First-principles data

Au3Sn3BiSb2 (P1); MACE-MPA-0 (machine-learned potential); bulk modulus: 52 GPa
CaYS2 (P63/mmc); PBEsol; bulk modulus: 78 GPa
Ru2CoAl3 (P4/nmm); SevenNet-0 (machine-learned potential); bulk modulus: 188 GPa
TiV3 (P4/nmm); SevenNet-l3i5 (machine-learned potential); bulk modulus: 152 GPa
In5AsSb4 (R-3m); PET-OMAD-S (machine-learned potential); bulk modulus: 54 GPa
Ti3Ir2NiIn2Al (Amm2); PET-OMat-S (machine-learned potential); bulk modulus: 142 GPa
WMoGe2 (P-6m2); PET-OMAD-S (machine-learned potential); bulk modulus: 197 GPa
SrPb2I2Br4 (Pm); r2SCAN+rVV10; bulk modulus: 14 GPa
NaRhSe2 (R-3m); PET-OMat-S (machine-learned potential); bulk modulus: 53 GPa
VCrFe10Pd4 (Cmmm); PBEsol (remark: doubtful); bulk modulus: 198 GPa
Ru2Ni (Cmcm); PET-OMat-S (machine-learned potential); bulk modulus: 267 GPa
Hf4SiGe3 (Pm-3m); r2SCAN; bulk modulus: 124 GPa
Y3ZnN (Cmcm); SevenNet-0 (machine-learned potential); bulk modulus: 59 GPa
RbLiSnCl6 (P312); SevenNet-0 (machine-learned potential); bulk modulus: 14 GPa
Zr4GeC2As (P-6m2); PBEsol; bulk modulus: 162 GPa
Sc5Ru4Pt (P4/mmm); PET-OMat-S (machine-learned potential); bulk modulus: 138 GPa
LaY3HfZr3O14 (R-3m); SevenNet-0 (machine-learned potential); bulk modulus: 161 GPa
CsTlO2 (C2/m); r2SCAN; bulk modulus: 80 GPa
Cs2Rb2K4PdPt3Te8 (P1); MACE-MPA-0 (machine-learned potential); bulk modulus: 21 GPa
TiPtS3Te (Cm); rVV10; bulk modulus: 41 GPa
LaCoPb2Si (Fmm2); r2SCAN; bulk modulus: 76 GPa
Hf2ZrNi (P4/mmm); PBEsol; bulk modulus: 127 GPa
Hf2Zn3 (Cmcm); PET-OMAD-S (machine-learned potential); bulk modulus: 109 GPa
Hf5S7Se3 (Cm); rVV10; bulk modulus: 38 GPa